Calculated properties

formula & space group & system & theory & remark & surface energy [J/m²] \\
\hline
Rb$_4$Hg$_2$O & C2/m & (010) facet, d$_{slab}$ = 6.3 Å & DFT-PBEsol & - & 0.21 \\
WVO$_4$ & Pmn2$_1$ & (100) facet, d$_{slab}$ = 4.2 Å & DFT-PBEsol & doubtful & 1.56 \\
Ti$_3$Fe$_2$Al & P4/mmm & (101) facet, d$_{slab}$ = 8.3 Å & PET-OMat-S (machine-learned potential) & - & 2.19 \\
CaLa$_2$ThN$_4$ & I4/mmm & (100) facet, d$_{slab}$ = 7.7 Å & DFT-PBEsol & - & 0.77 \\
ZnAl$_4$As$_4$Se & R3m & (11$\bar{2}$0) facet, d$_{slab}$ = 8.0 Å & MACE-MPA-0+D3(BJ) (machine-learned potential) & - & 0.82 \\
GaMoO4F & P4/nmm & (001) surface, 8.0 Å film & DFT (LDA) & doubtful: it includes the strain energy of another functional's geometry & 0.42 \\
YCuP & P$\bar{6}$m2 & (11$\bar{2}$0) facet, d$_{slab}$ = 7.8 Å & hybrid DFT (HSE06) & doubtful: it includes the strain energy of another functional's geometry & 1.52 \\
FeCo$_3$Ni$_2$ & P3m1 & (11$\bar{2}$0) facet, d$_{slab}$ = 3.7 Å & DFT (r2SCAN) & - & 2.47 \\
Ti4MoN4 & I4/m & (100) surface, 13.2 Å film & HISS & doubtful: it includes the strain energy of another functional's geometry & 2.55 \\
In$_2$SnTeO$_8$ & Cmmm & (010) facet, d$_{slab}$ = 10.5 Å & r2SCAN+D3(BJ)-ATM & - & 0.80 \\
RhNi$_3$ & I4/mmm & (100) facet, d$_{slab}$ = 3.5 Å & DFT-PBEsol & - & 2.58 \\
Co$_2$Ni$_3$As$_2$ & Ibam & (110) facet, d$_{slab}$ = 10.0 Å & DFT-PBEsol & - & 1.62 \\
CrCoB & Fmmm & (110) facet, d$_{slab}$ = 3.5 Å & SevenNet-l3i5 (machine-learned potential) & - & 2.82 \\
HfW$_3$C$_4$ & C2/m & (010) facet, d$_{slab}$ = 7.8 Å & r2SCAN+SOC & doubtful: it includes the strain energy of another functional's geometry & 2.93 \\
Ni$_3$GeSi & P$\bar{6}$m2 & (11$\bar{2}$0) facet, d$_{slab}$ = 9.5 Å & hybrid DFT (HSE06) & doubtful: it includes the strain energy of another functional's geometry & 1.71 \\
LaPdCd & P$\bar{6}$2m & (10$\bar{1}$0) facet, d$_{slab}$ = 13.2 Å & hybrid DFT (HSE06) & doubtful: it includes the strain energy of another functional's geometry & 1.08 \\
W$_2$RuIr$_4$Cu & P3m1 & (11$\bar{2}$0) facet, d$_{slab}$ = 4.1 Å & DFT-PBEsol & - & 3.26 \\
Ti$_2$Pd$_5$ & C2/c & (001) facet, d$_{slab}$ = 10.6 Å & SevenNet-0 (machine-learned potential) & doubtful & 1.40 \\
uranium borocarbide & Cmcm & (100) facet, d$_{slab}$ = 9.0 Å & DFT-PBEsol & - & 2.98 \\
Ba$_2$MgSn$_6$ & P$\bar{3}$m1 & (11$\bar{2}$0) facet, d$_{slab}$ = 6.9 Å & vdW-DF & doubtful: it includes the strain energy of another functional's geometry & 0.53 \\
YAlCO & R$\bar{3}$m & (11$\bar{2}$0) facet, d$_{slab}$ = 6.9 Å & hybrid DFT (HSE06) & - & 1.80 \\
LaAgCuGe$_2$ & I$\bar{4}$m2 & (100) facet, d$_{slab}$ = 4.3 Å & r2SCAN+D3(BJ)-ATM+SOC & doubtful: it includes the strain energy of another functional's geometry & 1.34 \\
CaPd$_2$In$_7$ & I4/mmm & (100) facet, d$_{slab}$ = 6.9 Å & HSE12 & doubtful: it includes the strain energy of another functional's geometry & 0.78 \\
BaAu4As2 & C2/m & (100) surface, 8.0 Å film & hybrid DFT (HSE06) & doubtful: it includes the strain energy of another functional's geometry & 0.26 \\
CoNi$_2$Se$_4$ & C2/m & (010) facet, d$_{slab}$ = 5.4 Å & hybrid DFT (HSE06) & doubtful: it includes the strain energy of another functional's geometry & 0.40 \\
GdIr$_2$Si$_2$ & I4/mmm & (100) facet, d$_{slab}$ = 6.1 Å & hybrid DFT (HSE06) & not the ground state; doubtful: it includes the strain energy of another functional's geometry & 2.29 \\
Hf$_4$NiAl & P4/mcc & (101) facet, d$_{slab}$ = 4.1 Å & DFT (r2SCAN) & - & 1.95 \\
Sc$_3$AuO$_6$ & P$\bar{1}$ & (100) facet, d$_{slab}$ = 6.4 Å & MS-B86bl & doubtful: it includes the strain energy of another functional's geometry & 1.20 \\
MgNiO3 & R-3 & (0001) surface, 4.5 Å film & hybrid DFT (HSE06) & - & 1.05 \\
strontium zinc oxide & Pnma & (010) facet, d$_{slab}$ = 5.0 Å & DFT-PBEsol & - & 1.49 \\
ScNbO4 & C2/m & (110) surface, 3.7 Å film & HISS+SOC & doubtful: it includes the strain energy of another functional's geometry & 0.70 \\
sodium nickelate & Pmmn & (010) facet, d$_{slab}$ = 9.0 Å & PET-OMat-S (machine-learned potential) & - & 0.34 \\